First-principles data

| compound | system | method | kinetic energy of the SiCl along the normal (at 117.52 fs) [eV] | kinetic energy of the SiCl along the normal (at 151.04 fs) [eV] |
|---|---|---|---|---|
| surface formed when 5.1 Cl atoms per nm² are added to clean Si(100) with p(2×2) dimer buckling | recoil ejection of SiCl from the surface, 9.406 eV of recoil energy imparted along the outward normal to the entire SiCl moiety, attached via 3 Si–Si bonds with its Si lying 1.94 Å beneath the topmost atom, 1.18 nm² simulation cell, 0 K, single run | r²SCAN molecular dynamics | 0.88 | 0.69 |